| Formula | System | Theory | Remark | Result |
|---|---|---|---|---|
| α-cristobalite SiO<sub>2</sub>(101) terminated by 4.9 non-geminal single silanol groups per nm² | reaction O-Mg(C5H5)* + H2O + H2O → O-Mg(OH)* + CpH + H2O (co-reactant's ligand exchange; following O-H* + MgCp2 → O-Mg(C5H5)* + CpH; the grafted Mg is bonded to one O and one OH of the surface), lateral cell area of 1.63 nm² | r2SCAN+rVV10 | not checked against measurements | co-adsorption energy of the two molecules in the initial state, with negative values meaning binding -2.05 eV; overall reaction energy, from separated reactants to separated products -0.08 eV; reaction energy excluding product desorption (separated reactants to adsorbed products) -1.70 eV; total E<sub>des</sub> of the two product gases 1.62 eV |
| (110) surface of silicon with every outermost atom terminated by a single hydrogen atom | etch step (*Si)(*SiH)2SiF + HF(g) + HF(g) → (*SiH)2SiF2 + *SiH + HF(g) (HF breaking the Si-Si back bond, with a second HF as the proton's relay), 1.25 nm² slab model | rev-vdW-DF2//r2SCAN+rVV10 | not checked against measurements | energy change on co-adsorbing the two unreacted molecules (negative means bound) -0.68 eV; energy of the separated products relative to the separated reactants -0.89 eV; final-state energy relative to the separated reactants (products still adsorbed) -1.13 eV; desorption energy E<sub>des</sub> of the volatile product 0.24 eV |